Calculated properties

Formula, Space group, Case, Theory, Remark, Result
reaction NbBr5(g) + Si2Cl6(g) → Nb(SiCl3)Br4(g) + SiBrCl3(g), -, -, r²SCAN-D4//ωB97X-D3(BJ), not checked against measurements; an atom bridges the metal and another atom in the product, ΔrH(298 K) 24.4 kJ/mol
diamond (carbon), -, "substitutional Pt, net spin moment: 3 μB for charge -1, 2 μB for charge -2", DD-r²SCAN, such values missed their lab check, "Franck–Condon energy EFC in final charge state -1, from the ground-state geometry of initial charge state -2 0.20 eV; Huang–Rhys factor in charge state -1, starting from the geometry of charge state -2 7.1; effective phonon energy ħΩ in charge state -1, along the -1/-2 configuration coordinate 29 meV; Franck–Condon energy EFC in final charge state -2, from the ground-state geometry of initial charge state -1 0.20 eV; Huang–Rhys factor in charge state -2, starting from the geometry of charge state -1 6.9; effective phonon energy ħΩ in charge state -2, along the -1/-2 configuration coordinate 29 meV"
reaction Ni(acac)2(g) + 1/3 Si3H8(g) → NiSi(s) + 2 Hacac(g) + 1/3 H2(g), -, "Hacac: acetylacetone (enol), acac: acetylacetonate", RPBE//rev-vdW-DF2, "this method missed its lab check, putting depositions too far uphill", "electronic energy of reaction -1.63 eV; reaction free energy ΔG(T = 200 °C, pi = 1 bar for each gas) -2.27 eV; reaction free energy ΔG(T = 300 °C, pi = 1 bar for each gas) -2.41 eV; reaction free energy ΔG(T = 400 °C, pi = 1 bar for each gas) -2.55 eV"
4H-SiC, P63mc, "Sc on Si's site next to interstitial O, 4H polytype, charge +1, spin 1, on the quasi-cubic site of Si, about C1 symmetry", r²SCAN on HSE06 geometries, the ground state is unsure, spin population summed over all C atoms 1.68 electrons; spin population summed over all O atoms 0.09 electrons; spin population summed over all Sc atoms 0.15 electrons; spin population summed over all Si atoms 0.07 electrons
excess carbon atom in a-Ta75Si25, -, "single cell, most stable site, Ta neighbors at 2.11, 2.12, 2.19, 2.21, 2.29, 2.31 Å, ZPE not included", RPBE on rescaled r²SCAN geometries, not checked against measurements; a learned potential made the glass, "per-atom solution energy at the ground-state site, relative to diamond -1.49 eV"
"loss of a C atom from CCH2CHCCCHCHC* to the Ir(100) surface, leaving CH2CHCCCHCHC* + C*", -, -, harmonic transition-state theory on RPBE//rev-vdW-DF2, -, "base-10 logarithm of the forward reaction rate constant in s⁻¹ at 200 °C -4.5; base-10 logarithm of the forward reaction rate constant in s⁻¹ at 300 °C -1.4; base-10 logarithm of the forward reaction rate constant in s⁻¹ at 400 °C 0.8; log10 of the reverse rate constant in s⁻¹ at 300 °C, per site at unit coverages -5.2"
non-crystalline In–Ga–Zn oxide with [In]:[Ga]:[Zn] = 10:1:1, -, "In atom (bonded to 5 O; 3.86 Å from the defect) at an O vacancy holding two H (charge 0; as two H on metals; the missing O was bonded to 2 Ga and 1 Zn; nearest metals Ga at 1.6 Å, Ga at 2.1 Å, Zn at 2.1 Å, Ga at 3.2 Å and In at 3.5 Å)", HSE06 on r²SCAN geometries, "such values missed their lab check, which had only other elements; a learned potential made the glass; includes a lasting rearrangement of the glass", ¹¹⁵In quadrupolar coupling constant C_Q -247 MHz
"Rh thermal ALD on Rh(211) (precursor: RhCp(1,3-butadiene), reactant: O2)", -, "doses: 10 Pa for 2 s then 100 Pa for 10 s, with 5 s purges", a mean-field microkinetic model on optB88-vdW//rev-vdW-DF2 (worse than guessing on published processes), "this model missed its lab check; every site acts as a step edge in the model; the precursor already loosens a ligand as it lands; the model has no sink for the precursor's carbon, so any that stays limits growth; crowding rests on a rough rule; saturation is unsure, as dense layers rebuild the surface", "lowest deposition temperature within the ALD window, scanned from 50 to 400 °C 275 °C"